Calculated properties

Formula	Space group	Case	Functional	Shortest distance between the two Zn atoms [Å]
Ba6Au3Cu9Zn2As10	P1	middle pair	r2SCAN meta-GGA	4.339
Mg9Zr3Zn2Cu22	Cm	closely spaced dopants	r2SCAN meta-GGA	2.542
Ir4ZnSn7	Fd-3m	far pair	r2SCAN meta-GGA	5.464
Zn2Au10Ga9Sb9	P3	far configuration	r2SCAN meta-GGA	5.047
Mg10Zn2Sc	P1	closely spaced dopants	r2SCAN meta-GGA	2.677
ZnCo5Al3Si6	C2/m	closely spaced dopants	r2SCAN meta-GGA	2.682